With rev-vdW-DF2, we obtain for Mo(PF3) adsorbed on Si-terminated Mo3Si(110) (remark: this method missed its lab check) a formation energy (reference phases: Mo(s), HF(g), PH₃(g), H₂(g)) of -1.61 eV. With ωB97X-D3(BJ), we obtain for gaseous AlMe2(OAc) (name: (acetato)dimethylaluminium) a distance from the aluminum centre to a ligand carbon atom of 1.946 Å, a distance from the aluminum centre to a ligand oxygen atom of 1.923 Å, a C–Al–C interatomic angle of 125 degrees, a C–Al–O interatomic angle of 112 degrees and an O–Al–O interatomic angle of 69 degrees. With GGA-PBEsol, we obtain for a supported Mo_2 cluster on a single layer of MoS₂ (unreacted adsorbed state) (remark: the same calculation in r2SCAN+rVV10 missed its lab check; rests on an intact structure that is metastable against reacting with the surface) an energy of the heaped or upright form less the flat-lying form of 0.40 eV. Calculations on the reaction ZnCl2(NMe3)* + NMe3(g) → ZnCl2(NMe3)2* at a top Zn atom (originally bonded to 3 O) on clean (101̄0) facet of wurtzite-structure ZnO (1.34 nm² supercell) with rev-vdW-DF2//r2SCAN+rVV10 (remark: not checked against measurements; a state may be metastable) yield a reaction energy of the ligand uptake step of -0.50 eV. Calculations on carbon at an interstitial site (Cᵢ) in YAl₃N₄ (space group #8) (ordered alloy, chemical potentials referenced to the elemental phases) with HSE (remark: a lower state may be missing; not checked against measurements) yield a formation energy ΔE_f with the Fermi level at the center of the bandgap of 2.61 eV, an energetically most favorable charge state, Fermi level halfway between VBM and CBM of 1 e, a formation energy in the +4 charge state with the Fermi level at the valence band maximum of -2.73 eV, a formation energy in the +2 charge state with the Fermi level at the valence band maximum of -1.11 eV, a formation energy in the +1 charge state with the Fermi level at the valence band maximum of 0.74 eV and a formation energy in the 0 charge state with the Fermi level at the valence band maximum of 3.27 eV. With ωB97M-V//r2SCAN+rVV10 with a CCSD(T) cluster correction, we obtain for the reaction Si2H6(g) + Cl* → SiH3* + SiH3Cl(g) (exchange with a surface group; the two bonds swap partners) at a surface Si atom on chlorine-passivated silicon (001) surface with 2×1 periodicity (2.36 nm² supercell) (remark: not checked against measurements; includes a rearrangement after desorption) an energetic span of the reaction path, desorption included (largest rise from any state to a later one) of 2.51 eV. Calculations on H interstitial near the amorphous Al₂O₃/amorphous SiO₂ interface (1.5 Å from interface 2 in a-SiO₂, bonded to 1 O for q = +1 and to 1 Al for q = -1) with HISS (remark: one site in one model; a metastable level in HSE06; the H stays a proton, with its electrons on the stack's own atoms; the same calculation in HSE06 missed its lab check) yield a Fermi level above the amorphous Al₂O₃ VBM at which charge states +1 and 0 have equal formation energy of 6.13 eV and a Fermi level above the amorphous Al₂O₃ VBM at which charge states 0 and -1 have equal formation energy of 3.36 eV. With ωB97X-D3(BJ), we obtain for gaseous Rh(O)H (name: hydridooxorhodium) a distance between Rh and O of 1.671 Å, a distance between Rh and H of 1.566 Å and a H–Rh–O interatomic angle of 104 degrees.